* W (110), bare, methanesulfonic acid adsorbed, slab cell with a surface area of 1.13 nm²: r²SCAN+rVV10 (remark: a lower, reacted state exists) shortest adsorbate–surface O–W distance (O of the adsorbate, W of the surface) 2.15 angstrom, maximum O-H bond elongation upon adsorption 7 %, net QTAIM (Bader) charge of the adsorbed species -0.16 e